First-principles data

With DFT (r2SCAN), we obtain for Li₄DyY₃S₈ in R3̄m a Dy 5d orbital occupancy per atom of 1.8, an Y 4d orbital occupancy per atom of 1.8, a S 3p orbital occupancy per atom of 4.9 and a centroid of the occupied S 3p PDOS (E_VBM = 0) of -1.77 eV.
With DFT (r2SCAN), we obtain for CaZnTeO5 in C2/c an O 2p orbital occupancy per atom of 5.2 and a centroid of the occupied O 2p PDOS (E_VBM = 0) of -2.40 eV.
Calculations on sodium tetratungstate in P1̄ with DFT (r2SCAN) yield a W 5d orbital occupancy per atom of 3.1, a centroid of the occupied W 5d PDOS (E_VBM = 0) of -4.24 eV, an O 2p orbital occupancy per atom of 4.8 and a centroid of the occupied O 2p PDOS (E_VBM = 0) of -2.57 eV.
Calculations on SiOCl₂ in P1̄ with r2SCAN+rVV10 yield a Si 3p orbital occupancy per atom of 1.0, a centroid of the occupied Si 3p PDOS (E_VBM = 0) of -4.00 eV, an O 2p orbital occupancy per atom of 5.1, a centroid of the occupied O 2p PDOS (E_VBM = 0) of -3.37 eV, a Cl 3p orbital occupancy per atom of 5.3 and a centroid of the occupied Cl 3p PDOS (E_VBM = 0) of -1.47 eV.
With DFT (r2SCAN), we obtain for CaY2Pd in P4/mmm an Y 4d orbital occupancy per atom of 2.0, a DOS-weighted average of E − E_F over occupied Y 4d states of -1.65 eV, a Pd 4d orbital occupancy per atom of 9.3 and a DOS-weighted average of E − E_F over occupied Pd 4d states of -3.55 eV.
With r2SCAN+U, we obtain for Ba₂CuTeO₆ in I4/mmm a Te 5p orbital occupancy per atom of 1.2, a centroid of the occupied Te 5p PDOS (E_VBM = 0) of -5.45 eV, an O 2p orbital occupancy per atom of 5.2 and a centroid of the occupied O 2p PDOS (E_VBM = 0) of -2.17 eV.
Calculations on barium azide in P2₁/m with DFT (r2SCAN) yield a Ba 5p orbital occupancy per atom of 6.0, a centroid of the occupied Ba 5p PDOS (E_VBM = 0) of -11.24 eV, a N 2p orbital occupancy per atom of 3.3 and a centroid of the occupied N 2p PDOS (E_VBM = 0) of -4.11 eV.
With r2SCAN+U, we obtain for K2NaNpO4 in P2/m an O 2p orbital occupancy per atom of 4.8 and a centroid of the occupied O 2p PDOS (E_VBM = 0) of -2.85 eV.